[PBEsol with a finer k-mesh on r2SCAN+rVV10 geometries] a shorted capacitor of wurtzite ZnO (0001) between MoSi2(110) electrodes, 8 cation planes thick, tetragonal MoSi2 strained to fit the film, abrupt single-domain model (remark: the same calculation in HSE06 missed its lab check; the electrode is strained by up to 5.6%; carriers spilled into the film in r2SCAN+rVV10, so barriers and fields reflect a pinned band edge, not the interface): electron SBH at the interface on the tail side of the polarization vector = -0.75 eV, n-type Schottky barrier with polarisation pointing towards the interface = -0.08 eV, depth of the valence-band maximum below the electrode Fermi level (P away from the interface) = 1.46 eV, p-type Schottky barrier with polarisation pointing towards the interface = 0.78 eV
[r2SCAN with HSE06 band edges] Ta3N5 in Cmcm, K on Ta's site, on the 8f site with 6 N neighbours at a mean 2.09 Å (remark: a lower state may be missing): lower limit of the stable charge states = -4 e
[rev-vdW-DF2] reaction Ru(C6H6)(tmm)* → Ru(C6H6)* + tmm* on Ru(0001) precovered with 3.1 tmm per nm², 1.59 nm² cell, tmm: trimethylenemethane (remark: this method missed its lab check on clean surfaces' barriers; the clean surface's value is doubtful; only an estimate, as no saddle converged; it binds differently on the clean surface): TS energy shift, covered minus clean surface, gas-referenced = 5.88 eV
[rev-vdW-DF2] α-cristobalite SiO2(101) with 4.9 single silanols per nm², band of the Si-O stretch of O bonded to Hf and Si (mixed with the Hf-O stretch of O bonded to Hf and Si; one mode per cell) at the reacting site before the step Hf-O-H* + Zr(NMe2)4 → Hf-O-Zr(NMe2)3* + HNMe2 (earlier: HfCl4 binds at O-H and loses Cl as HCl, then H2O replaces the grafted group's Cl with OH, releasing HCl (three times)), 1.6 nm² cell: average interatomic distance in the bonds that stretch = 1.621 angstrom
[harmonic transition-state theory on rev-vdW-DF2] SiH₃CH₃(a) → SiH₂CH₃(a) + H(a) on Si-terminated TaSi₂(101̄2) predosed to a coverage of 15.7 F atoms/nm², 1.53 nm² surface supercell (remark: this method missed its lab check on clean surfaces' barriers; the layer has a lower arrangement that the search missed; the surface itself rearranges; counts from the reactant's rearranged layer; the search may have missed a lower arrangement of the layer; may include a further rebuilding of the surface; any barrier to entering the layer is left out): log10 of the reactive sticking probability at 300 °C, assuming no blocking by the layer = -5.9
[HSE06//r2SCAN+rVV10] GaN(10-10), with one NH2 on each top Ga and one H on each top N, after adsorbing 1.0 HCl per nm², removal of one surface atom as NH3(g), 0.99 nm² cell (remark: not checked against measurements; an upper bound): removal energy at the easiest site found, with any ligands taken from the surface = 0.22 eV
[r2SCAN on HSE06 geometries] β-Ga2O3 in C2/m, Al on Ga's site next to Mg on Ga's site, charge +1, spin 1, on the Ga site with 6 O at a mean 2.00 Å and the Ga site with 6 O at a mean 2.00 Å, about C1 symmetry, nucleus: O with 2 Ga at 1.92 to 2.11 Å and 1 Mg at 2.14 Å, with the most spin (remark: in a test radical the isotropic part was over 25% off the all-electron value): Fermi contact hyperfine coupling a_iso of ¹⁷O = -46.8 MHz, axial component of the ¹⁷O hyperfine tensor, (A∥ − A_iso)/2 = -56.6 MHz
[harmonic transition-state theory on r2SCAN+rVV10//rev-vdW-DF2] the reaction Ir(MeCp)(cod)* → Ir(cod)* + (MeCp)* on Ir(111) precovered with 5.6 NH per nm², 1.61 nm² cell, cod: 1,5-cyclooctadiene (remark: the same calculation in rev-vdW-DF2 missed its lab check on clean surfaces' barriers; the layer has a lower arrangement that the search missed; the search may have missed a lower arrangement of the layer; DFT didn't follow the whole path; may be too fast, as any rise to the separated fragments isn't counted): log10(kf/s⁻¹) at 200 °C = -7.7, log10(kf/s⁻¹) at 300 °C = -4.3, log10(kf/s⁻¹) at 400 °C = -1.8, log10 of the reactive sticking probability at 300 °C, assuming no blocking by the layer = -11.2
[rev-vdW-DF2] reaction Al(C2H5)(EtCp)* → Al(EtCp)* + C2H5* on Al/Ru-terminated RuAl(110) (remark: this method missed its lab check; an adsorbate's ring lies on the surface, and has nearly left its metal): transition-state energy relative to the adsorbed reactant = 0.52 eV
[PBEsol ΔSCF on HSE06 geometries] Al₂O₃ on InGaZnO₄ (both amorphous), Al atom (bonded to 4 O at 1.73 to 1.82 Å; 3.0 Å from the defect's centre; 5.4 Å into the amorphous Al2O3 from the interface) at In on Al's site (charge 0; 5.1 Å into the amorphous Al2O3 from the interface) in a stack (remark: atoms' shifts narrowly missed their lab check; one small model of the interface; the frozen core made Al's shifts 12% off in test molecules): Al 2p core-level shift relative to the same atom in the defect-free structure = 0.35 eV, initial-state contribution to the Al 2p core-level shift relative to the same atom without the defect = 0.40 eV, final-state relaxation contribution to the Al 2p BE shift vs. the same atom with no defect = -0.05 eV
[r2SCAN ΔSCF on r2SCAN+rVV10 geometries] hydroxylated (0001) slab of wurtzite ZnO (bridging OH: 5.6 nm⁻²), surface O atom (bonded to Zn, and to Cl of the adsorbate; accepting an H bond from O; 0.7 Å above the adsorbate-free surface's top heavy atom) beside reacted Cl2 (split into Cl (on Zn) and Cl (on O and Zn)), adsorption density 0.92 nm⁻² (remark: its lab check passed, but had no case like this; the slab has an unscreened polarization field; the slab's own field lowers the top's lines by roughly 0.2 eV against the substrate's; other products may be lower; less sure, as electrons probably drifted into a level that the hole pulls down): EB(O 1s) (adsorbate-free surface E_vac = 0, calibrated to one experimental line) = 534.58 eV, oxygen 1s core-electron binding energy shift (ΔCEBE) from the same level in the substrate = 1.31 eV
[TASK] O-deficient site (V_O) with added N close to the a-HfO₂/a-InGaZn₄O₇ interface, 2.7 Å deep in a-InGaZn₄O₇, measured from interface 1 (remark: one site in one model; the defect moves or rebonds away from this site; includes a wider rearrangement of the stack; an unsure charge correction; its depth differs with its charge; the same calculation in HSE06 missed its lab check): Fermi level above the amorphous InGaZn₄O₇ VBM at which charge states +4 and 0 have equal formation energy = 1.06 eV, Fermi level above the amorphous InGaZn₄O₇ VBM at which charge states +4 and -1 have equal formation energy = 1.08 eV
[r2SCAN+rVV10] pristine copper (100) substrate, Cl atom (in Cl2HSi; bonded to Si, and to Cu of the surface) of reacted SiHCl3 (split into Cl2HSi (on Cu) and Cl (on Cu)), adsorption density 0.99 nm⁻² (remark: other products may be lower): chlorine–silicon bond length = 2.17 angstrom, bond length between adsorbate Cl and surface Cu = 2.49 angstrom, Δz above the uppermost heavy atom of the adsorbate-free surface = 2.5 angstrom
[r2SCAN meta-GGA] interstitial H defect near the a-Al₂O₃/β-Ga₂O₃ interface with (2̄01) orientation, host a-Al₂O₃, depth from interface 2: 4.2 Å, bonded neighbors: 1 O at q = +1, 2 Al at q = -1 (remark: one site in one model; its depth differs with its charge; the same calculation in HSE06 missed its lab check): U_eff = E(q+1) + E(q−1) − 2E(q) at q = 0 = -2.75 eV
[HSE06 on HSE06+D3(BJ) geometries] amorphous HfO2 on monolayer WSe2, W atom (bonded to 5 Se at 2.47 to 2.54 Å; 3.0 Å from the defect's centre; 2.9 Å into the monolayer WSe2 from the other interface) at a Se vacancy with added 2 F (charge -2; 1.2 Å into the monolayer WSe2 from the interface) in a stack (remark: one small model of the interface): IAO atomic charge of tungsten in the electronic ground state = 0.21 e
[r2SCAN meta-GGA] amorphous In-Ga oxide (In:Ga = 1:1), O atom (bonded to 3 In and 1 Ga; 3.85 Å from the defect) at an O vacancy holding two H (charge 0; as two H on metals; the missing O was bonded to 2 In and 2 Ga; nearest metals Ga at 2.2 Å, Ga at 2.2 Å, In at 2.3 Å, In at 2.8 Å and In at 3.4 Å) (remark: not checked against measurements; a learned potential made the glass; with the core hole its sign may differ): initial-state chemical shift of the O 1s binding energy from its mean in the defect-free film = -0.10 eV, ΔEB(O 1s, initial state) with respect to the same site in the defect-free cell = 0.02 eV
[r2SCAN-D4//ωB97X-D3(BJ)] gaseous TiCl3(hmds), name: (bis(trimethylsilyl)amido)trichlorotitanium (remark: not checked against measurements): VIE = 8.88 eV, adiabatic ionization potential = 8.50 eV, vertical EA = 1.29 eV, adiabatic EA = 2.05 eV, vertical photodetachment energy of the anion = 2.46 eV
[RPBE on r2SCAN geometries] TiSi in Pnma, W migration by the vacancy mechanism, on Ti's site, paired with a vacancy of Ti, axes b < c < a, rich limits set by the pure elements or spontaneous vacancies, ignoring other compounds (remark: the same calculation in r2SCAN missed its lab check; diffusion in real samples may be far faster): activation energy of diffusion with equilibrium vacancies, Ti-rich = 6.62 eV, activation energy of diffusion with equilibrium vacancies, Si-rich = 5.15 eV
[r2SCAN-D4//ωB97X-D3(BJ)] the gas-phase dissociative electron attachment e⁻ + MoCl5(thf) → MoCl4(thf)⁻ + Cl, thf: tetrahydrofuran (remark: not checked against measurements): Eth (thermochemical, 0 K) = -0.25 eV
[HSE06 on r2SCAN geometries] amorphous In-Ga-Zn-O (In:Ga:Zn = 1:4:1), O atom (bonded to 1 In and 2 Ga; to 3 Ga without the defect; 3.79 Å from the defect) at an O vacancy holding one H (charge -1; as H on metal; the missing O was bonded to 1 In, 1 Ga and 2 Zn; nearest metals Zn at 1.9 Å, Zn at 2.0 Å, Ga at 2.2 Å, In at 2.2 Å and Ga at 3.4 Å) (remark: such values missed their lab check; a learned potential made the glass; metals trap two of the electrons, and in HSE06 such forms are almost never as stable as charge +1; includes a lasting rearrangement of the glass): ¹⁷O NMR quadrupolar coupling parameter C_Q = 5.78 MHz
[r2SCAN meta-GGA] amorphous In-Ga-Zn-O (In:Ga:Zn = 4:1:1), In atom (bonded to 6 O at 2.05 to 2.46 Å), defect-free quenched configuration #6 (remark: such values missed their lab check, which had only other elements; a learned potential made the glass): ¹¹⁵In quadrupolar coupling constant C_Q = 218 MHz, EFG asymmetry parameter η = 0.79
[binary-encounter-Bethe (BEB) theory on G0W0 levels//ωB97X-D3(BJ)] gaseous RuH2, name: ruthenium dihydride (remark: not checked against measurements): 10 eV total electron ionisation (EI) cross-section = 0.482 Å², 12 eV total electron ionisation (EI) cross-section = 1.38 Å², 15 eV total electron ionisation (EI) cross-section = 2.92 Å², 20 eV total electron ionisation (EI) cross-section = 4.84 Å², 30 eV total electron ionisation (EI) cross-section = 6.96 Å², 50 eV total electron ionisation (EI) cross-section = 8.29 Å²
[B3LYP-D4/C-PCM] the fourth transition state in the aqueous cleavage of the In-O bond of InF2(H2O)-OIn(OH)2(H2O) (a cluster model of In2O3) by HF2⁻, 3 further explicit waters, etchant at 1 mol/L, a path on which the metal first binds the new group; at this point: In-O breaks: indium–oxygen separation along the bond to the leaving group = 2.847 angstrom, imag. freq. (abs. value) = 91 cm⁻¹
[HSE06 on r2SCAN+rVV10 geometries] zinc-blende-type BeO alloyed with Zn at a cation fraction of 50%, 0 GPa, Be₂₄Zn₂₄O₄₈ quasirandom supercell, single configuration (remark: this method missed its lab check): calculated band gap (counting any defect levels) = 4.28 eV
[RPBE on r2SCAN geometries] WC in P6̄m2, lanthanum dopant on a tungsten site, chemical-potential range limited by precipitation of the pure elements or by vacancies forming spontaneously, without other compounds as competing phases (remark: not checked against measurements; may not be converged with the cell's size): heat of solution of bulk lanthanum at the W-rich limit = 6.82 eV, heat of solution of bulk lanthanum at the C-rich limit = 6.42 eV
[HISS] oxygen vacancy with an added nitrogen atom near the interface of monoclinic HfO₂(001) deposited on amorphous SiO₂, distance to interface 1 = 5.9 Å, in m-HfO₂ (remark: one site in one model; a nearby site is lower; a lower state of another sort isn't counted; the same calculation in HSE06 missed its lab check): trap energy above the monoclinic HfO₂ valence band, +5/+4 transition = 0.76 eV
[r2SCAN meta-GGA] monoclinic (P21/c) ZrO2 with La on 12.5% of the cation sites and W on 6.25% of the cation sites, stress-free, one quasi-random Zr26La4W2O64 cell (remark: not checked against measurements; the monoclinic phase is strongly distorted): smallest pseudocubic lattice constant = 5.188 angstrom, median of the three pseudocubic lattice parameters = 5.238 angstrom, longest pseudocubic lattice parameter = 5.497 angstrom
[r2SCAN + transition-state theory with a kT/h prefactor] V_O near the a-La₂O₃/a-SiO₂ interface, 5.9 Å into the amorphous SiO2 from interface 1, total charge +1, reaction: Si-H-Si → Si-Si + H on a nearby anion (remark: one path at one site in one model; the products have a lower arrangement; not checked against measurements): log10 of the reverse-reaction rate per second with zero-point vibrational energy correction, 125 °C = 0.2, log10 of the reverse-reaction rate per second with zero-point vibrational energy correction, 400 °C = 5.6
[r2SCAN with HSE06 band edges] InAl3P4 in P-43m, Co on Al's site, an ordered alloy (remark: this method missed its lab check): maximum stable charge state, q_max = 1 e, lower limit of the stable charge states = -1 e
[HSE06 ΔSCF on r2SCAN geometries] GaAs, magnesium dopant on a gallium site paired with antisite arsenic on the gallium sublattice, charge -1, atom: Mg with 4 As at 2.53 to 2.55 Å, part of the defect (remark: such values missed their lab check, which had only other elements; one k-point can split like atoms by about 0.3 eV; the frozen core may make Mg's shifts 10 to 20% too large): ΔEB(Mg 2p) relative to Mg_Ga (q = -1) = 0.12 eV
[ωB97X-D3(BJ)] the gas-phase insertion GeCl4 + SiHCl → GeCl3SiHCl2: germanium–chlorine distance across the broken bond in the product = 3.53 angstrom, Mayer bond order between the formerly bonded Ge and Cl atoms in the product = 0.00, length of the newly formed Ge–Si bond in the product = 2.36 angstrom, product Mayer bond order for the newly created Ge–Si bond = 0.84, length of the newly formed Si–Cl bond in the product = 2.03 angstrom, product Mayer bond order for the newly created Si–Cl bond = 1.22
[r2SCAN+rVV10] one Cd atom on a free-standing octahedral (1T) ZrS₂ monolayer missing one S atom from its upper face, at the site where it settles coming from above (remark: this method missed its lab check): Δz from the sheet mid-plane (positive upward) = 1.98 angstrom